[ωB97M-V//ωB97X-D3(BJ)] gaseous GaFCl, name: chlorofluorogallium: contribution of gallium 4s atomic orbitals to the molecular orbital holding the excess electron in the relaxed anion = 47 %, contribution of chlorine 3p atomic orbitals to the molecular orbital holding the excess electron in the relaxed anion = 25 %, contribution of gallium 4p atomic orbitals to the molecular orbital holding the excess electron in the relaxed anion = 13 %, contribution of fluorine 2p atomic orbitals to the molecular orbital holding the excess electron in the relaxed anion = 10 %, added-electron orbital character not attributable to occupied free-atom shells (geometry-optimized anion) = 5 %, root-mean-square orbital radius r_rms of the excess electron (relaxed anion) = 2.0 angstrom
[RPBE//r2SCAN+rVV10] amorphous InGaZnO₄ surface with an OH density of 6.9 nm⁻², reaction O-H* + Ta(NtBu)(NEt2)3 → O-Ta(NtBu)(NEt2)2* + HNEt2 (first ligand exchange), A = 1.16 nm² per surface cell (remark: not checked against measurements; includes a rearrangement after desorption; one patch of a glass that a learned potential made): desorption energy of the gaseous product = -1.91 eV
[rev-vdW-DF2] unfunctionalized Cu₂O(111), ordered monolayer of the sulfonic acid C18H38O3S (R-SO3H → RSO3* + H*, R = octadecyl, H* on a surface anion), 4.84 molecules per square nanometre, with 3 in the computational cell (remark: a non-stoichiometric surface may be more stable; not every molecule is bonded to the surface; protons moved, so the layer isn't quite the equation's product; includes a rearrangement of the surface): N_gauche in the tails = 0 per cell, average number of bonds between adsorbate and surface, N_b = 0.67 per molecule, average O–Cu bond length (molecule–surface) = 1.89 angstrom
[PBE0-D3(BJ)//ωB97X-D3(BJ)] reactant complex of the gas-phase abstraction Ni(EtCp)2 + H → Ni(cyclo[C(CHCH3)CHCHCHCH])(EtCp) + H2, spin-1/2 state (remark: not checked against measurements): relative enthalpy at 298 K (vs. separated reactants) = -74.7 kJ mol⁻¹
[ωB97M-V//ωB97X-D3(BJ)] gaseous Ir(EtCp)(C2H4), name: (ethylcyclopentadienyl)(ethylene)iridium: energy of the relaxed cation relative to the cation at the neutral geometry = -0.43 eV, anion relaxation energy (E_relaxed − E_neutral geometry) = -0.24 eV
[RPBE//rev-vdW-DF2] CH₃C(C)CH(ads) → CH₃CC(ads) + CH(ads) on Mo₅Si₃(110) with Si termination (remark: not checked against measurements): Δ_rE for separately adsorbed species = -0.02 eV
[DFT (r2SCAN)] hexagonal Li₂ZnSi in P6₃/mmc, after r2SCAN structural relaxation: specific Sharvin conductance, (0001) plane = 0.0720 ×10¹⁵ S/m², specific Sharvin conductance, (101̄0) plane = 0.204 ×10¹⁵ S/m², specific Sharvin conductance, (112̄0) plane = 0.204 ×10¹⁵ S/m², specific Sharvin conductance, (101̄1) plane = 0.191 ×10¹⁵ S/m²
[ωB97X-D3(BJ)] gaseous InOF, name: fluorooxoindium: distance between the indium and oxygen atoms = 1.820 angstrom, distance between the indium and fluorine atoms = 1.903 angstrom, angle between the In–F and In–O bonds = 180 deg
[DFT (r2SCAN)] (Ca, Zr)-codoped w-GaN with Ca on 4.17% and Zr on 4.17% of cation sites, σ = 0, Ga₄₄Ca₂Zr₂N₄₈ SQS (one configuration), homogeneous P reversal, wurtzite → h-BN-like → inverted wurtzite (remark: not checked against measurements): transition-state energy for polarization switching, relative to the initial polar state = 417.1 meV per formula unit, relative energy of the reversed state (initial state = 0, dopants not redistributed) = 3.6 meV per formula unit, c-axis spontaneous polarization, half the polarization change on switching = 128.5 μC cm⁻²
[ωB97M-V//ωB97X-D3(BJ)] gas-phase reaction HfCpCl3 + SiF(OH)(OSiH3)2 → Hf(OSiF(OSiH3)2)CpCl2 + HCl, second reactant: a molecular model of a silanol beside a fluoride; surface modeled: silica (remark: not checked against measurements): Δ_rH(298 K) = -10.3 kJ mol⁻¹, free enthalpy of reaction Δ_rG at 100 °C and 1 bar = 12.8 kJ mol⁻¹, free enthalpy of reaction Δ_rG at 200 °C and 1 bar = 19.8 kJ mol⁻¹, free enthalpy of reaction Δ_rG at 300 °C and 1 bar = 26.9 kJ mol⁻¹, free enthalpy of reaction Δ_rG at 400 °C and 1 bar = 34.0 kJ mol⁻¹
[DFT (r2SCAN)] cubic Y2O3 in Ia-3, vacancy of O, net spin 0 μB at charge +2 and 1 μB at charge +1 (remark: such values missed their lab check): emission linewidth at 0 K for electron capture by the +2 charge state = 0.48 eV
[r2SCAN on HSE06 geometries] alpha-quartz silica, Au substituting for Si (Au_{Si}), charge 0, spin 1/2, about C1 symmetry, nucleus: O with 2 Si at 1.61 to 1.63 Å, 2.46 Å from the atom with the most spin (remark: in a test radical the isotropic part was over 25% off the all-electron value): isotropic ¹⁷O HFCC = -3.04 MHz, ¹⁷O anisotropic hfi parameter (A∥ − a)/2 = -7.75 MHz
[r2SCAN+rVV10] Co(0001), with a full layer of H in fcc hollows, reaction SiMe3(NMe2) → C5H14NSi* + H* (by C-H scission; SiMe3(NMe2) = (dimethylamino)trimethylsilane), 0.84 nm² cell: C–H separation at the saddle point for the bond that breaks = 1.88 angstrom, lower bound on the imaginary frequency of the transition state = 787 cm-1, ΔE_ZPE of the transition state with respect to the isolated reactants = -0.08 eV
[PBEsol at r2SCAN's lattice] c-indium(III) oxide, C–H defect pair (C_{O}–Hᵢ), charge +1, C1 symmetry, local vibrational mode: the highest of 6, mainly a stretch of C-H: ν_harm = 2760 cm-1
[r2SCAN + T-matrix and Boltzmann transport] zinc-blende Ge₀.₅Si₀.₅, Bi substituting for Ge (Bi_{Ge}), ordered host, 1×10²⁰ defects per cm³ in charge state +1, excluding free-carrier scattering (remark: this method missed its lab check on dopants that give free carriers; the real, disordered material conducts heat much less well): average phonon-defect relaxation rate 1/τ at 0.5 THz, mass mismatch only = 0.037 ns⁻¹, average phonon-defect relaxation rate 1/τ at 1 THz, mass mismatch only = 0.80 ns⁻¹, average phonon-defect relaxation rate 1/τ at 1.5 THz, mass mismatch only = 8.2 ns⁻¹, average phonon-defect relaxation rate 1/τ at 2 THz, mass mismatch only = 120 ns⁻¹, average phonon-defect relaxation rate 1/τ at 3 THz, mass mismatch only = 56 ns⁻¹, average phonon-defect relaxation rate 1/τ at 4 THz, mass mismatch only = 40 ns⁻¹
[HISS] interstitial N₂ in a-InGaZnO with In:Ga:Zn = 2:2:1, cavity-adjacent position occupied in the 0 charge state by molecular N₂, both N atoms uncoordinated by metal, ε_F at the CBM, chemical potential taken from N₂ gas (remark: a learned potential made the glass; not checked against measurements; without dispersion; one site in one model): formation energy at charge 0 = 1.27 eV